{"compound": "amorphous InGaZnO₄ with a low mass density of 5.53 g cm⁻³", "system": "O atom (bonded to 2 Ga and 1 Zn at 1.83 to 1.97 Å), pristine, quenched model 2", "method": "LAK on r2SCAN geometries", "remark": "such values missed their lab check; a learned potential made the glass", "electric quadrupole coupling constant C_Q of the O-17 nucleus [MHz]": 5.24}